First-principles data

[HSE06] diamond cubic Si, interstitial Ta, charge 0, spin 1/2, about C3v symmetry, nucleus: Si with 4 Si at 2.32 to 2.40 Å and 1 Ta at 2.52 Å, 2.52 Å from the atom with the most spin (remark: sensitive to the k-mesh): Voronoi atomic spin population ρ = 0.018 electrons, site-projected net spin of s character (PAW sphere) = -0.003 electrons, spin-up minus spin-down p occupation in the atom's PAW sphere = -0.013 electrons, integrated d spin density inside the atomic PAW sphere = 0.014 electrons